First-principles data

- Rb2PuCl6 in P-3m1, trigonal, (10-10) facet, 6.3 Å film: DFT-PBEsol γ_surf 0.10 J m⁻²
- CoPd, thin (10-10)-oriented layer, about 9 Å thick ({211} on the underlying cubic axes), with Cu for the outermost Pd: DFT-PBEsol density of states within about 0.2 eV of the Fermi energy 1.137 states/eV per atom, DOS spin polarization near EF -54.19 %, maximum atom-resolved spin moment 1.947 Bohr magnetons
- Ba2AuSb in Fm-3m, cubic, (110) facet, 5.7 Å film: SevenNet-0 (machine-learned potential) γ_surf 0.28 J m⁻²
- TaMoN in P4/nmm, tetragonal, Na atom occupying a Mo lattice site (Na_Mo), 1 in 8: DFT-r2SCAN density of states within about 0.4 eV of the Fermi energy 0.327 states/eV per atom
- SrMg2In6 in Immm, orthorhombic: DFT-HSE06 calculated electronic band gap 0.00 eV
- Nb3WSe8 in Cm, monoclinic, 2D sheet, 2 layers: rVV10 density of states within about 0.2 eV of the Fermi energy 0.674 states/eV per atom
- Pb4SnSSe4 in R3m, rhombohedral, (11-20) facet, 4.3 Å film: DFT-HSE06 calculated minimum direct energy gap 2.023 eV
- Zr3GeO in Cmcm, orthorhombic: r²SCAN+D3(BJ) volume per atom 16.6 Å^3/atom
- PdPtGe in P3m1, trigonal, (11-20) facet, 6.1 Å film: v2-sregTM density of states within about 0.2 eV of the Fermi energy 0.587 states/eV per atom
- RbAuCdS2 in Pcca, neutral Au-on-Cd antisite, 40-atom cell: DFT-PBEsol (remark: doubtful: the moment doesn't fit the electron count, so bands are partly filled on this k-mesh) net magnetic moment of the simulation cell (spin only) 0.752 Bohr magnetons, maximum atom-resolved spin moment 0.159 Bohr magnetons
- ZrSnO4 in I-4m2, tetragonal, (100) facet, 5.9 Å film: r²SCAN+D3(BJ)-ATM IP 6.58 eV
- ZnSe in Pmmn, (100) surface, 4.0 Å film: HSE03 IP 6.57 eV [experimental value: ZnSe (phase not stated): ionisation energy = 6.82 eV (photothreshold)]
- La2Cu3Pd3Ni4 in Cmmm: MACE-MPA-0 (machine-learned potential) B0 119 GPa
- Fe13Ge3 in Pm-3m, cubic, Co atom occupying a Ge lattice site (Co_Ge), 1 in 6: r²SCAN+rVV10 substitution energy E_sub -0.45 eV
- Fr2Se in Fm-3m, cubic, (110) facet, 11.9 Å film: DFT-r2SCAN CBM depth below vacuum 1.49 eV
- In4NAs3 in P-4m2, tetragonal, neutral interstitial N (N_i), 32-atom cell, from the pure elements: vdW-DF2 (remark: doubtful: it includes the strain energy of another functional's geometry) ΔEf 1.56 eV